CaZnIn4 (Cmcm), (110) surface, 8.6 Å film; LDA (remark: doubtful); DOS within ~0.2 eV of E$_{F}$ 0.400 states/eV per atom
GaTi(001) surface (I4$_{1}$/amd), 14.4 Å thick film; PBEsol; DOS within ~0.2 eV of E$_{F}$ 0.624 states/eV per atom
ZrMoS2Te2 (Cm), sheet, 2 layers; HSE06+D3(BJ); DOS within ~0.2 eV of E$_{F}$ 0.407 states/eV per atom
HfTi3Bi2P2 (P3m1), (11-20) surface, 9.2 Å film; r2SCAN; DOS within ~0.2 eV of E$_{F}$ 0.493 states/eV per atom
Zn$_{2}$AgSc(110) surface (Fm$\bar{3}$m), 13.5 Å thick film; LDA; DOS within ~0.2 eV of E$_{F}$ 0.442 states/eV per atom
AlCoMnB$_{2}$(010) surface (Amm2), 7.2 Å thick film; HSE06; DOS within ~0.2 eV of E$_{F}$ 0.193 states/eV per atom; near-E$_{F}$ spin polarization 0.86 %; maximum site-projected spin moment 3.422 Bohr magnetons
MoNb$_{11}$(010) surface (Cmmm), 20.8 Å thick film; r2SCAN; DOS within ~0.2 eV of E$_{F}$ 1.304 states/eV per atom
ZnRu$_{4}$Ti$_{3}$ (R$\bar{3}$m); r2SCAN; DOS within ~0.2 eV of E$_{F}$ 0.586 states/eV per atom
HfCoPt2 (I4/mmm); PBEsol; DOS within ~0.2 eV of E$_{F}$ 0.669 states/eV per atom; mean magnitude of the group velocity on the Fermi surface 3.146 10⁵ m/s; near-E$_{F}$ spin polarization -46.09 %; shear modulus (VRH average) 107.8 GPa; Young's modulus E in the Hill approximation 280.2 GPa; c$_{11}$ 312.8 GPa
Pd$_{8}$Rh(110) surface (I4/mmm), 17.4 Å thick film; r²SCAN+SOC; DOS within ~0.2 eV of E$_{F}$ 2.009 states/eV per atom
Pt$_{2}$ScSi$_{2}$(100) surface (P4/nmm), 9.7 Å thick film; r2SCAN; DOS within ~0.2 eV of E$_{F}$ 0.549 states/eV per atom
Pd$_{3}$Pt$_{5}$(110) surface (P4/mmm), 7.8 Å thick film; PBEsol; DOS within ~0.2 eV of E$_{F}$ 1.761 states/eV per atom